Calculated properties

formula & system & theory & remark & result \\
\hline
bare W(110) surface & reaction Hf(NO3)4 → HfN4O12* (with its ring open) at a full inhibitor layer of bis(dimethylamino)dimethylsilane (bound by SiMe2(NMe2)2 → SiC4H12N* + C2H6N*; 1.3 per nm²), cell footprint 1.48 nm², gas pressure set to 10 Pa & transition-state theory on rev-vdW-DF2//r2SCAN+rVV10 & not checked against measurements; a product has no bond to the surface, and might desorb; other bonds change too; with estimated vibrations & log10 of the reverse rate constant in s⁻¹ at 250 °C -55.3 \\
bare Ru(0001) & reaction [C2H3O2]* + MoCl5 → Cl* + [C2H3O2]MoCl4* at a full inhibitor layer of acetic acid (bound by AcOH → C2H3O2* + ½ H2; 7.6 per nm²), less one molecule per cell,, 1.57 nm² cell, gas at 10 Pa & transition-state theory on r2SCAN+rVV10 & not checked against measurements; from a constrained structure, not a true saddle; the top may be a constrained point on the way into the layer; with estimated vibrations & log10 of the reverse rate constant in s⁻¹ at 400 °C 3.9 \\